Simulation summary

Mg3N4SrTi [Cm]; r2SCAN; energy above hull (E_hull): 35 meV atom⁻¹; cohesion energy: 4.65 eV per atom; ρ: 3.64 g/cm3
Ag4LaMg2Sc [R-3m]; r2SCAN; ε2 at 3 eV excluding the intraband (Drude) term: 5.4; ε2 at 5 eV excluding the intraband (Drude) term: 7.0